compound, space group, functional, remark, mixing enthalpy with respect to Pmm2 InGa5Sb3As3 and Pmm2 InGa5Sb3Bi3 [meV per atom]
InGa5Sb3Bi2As, "Pmm2, No. 25", DFT-LDA, doubtful: it includes the strain energy of another functional's geometry, 6.503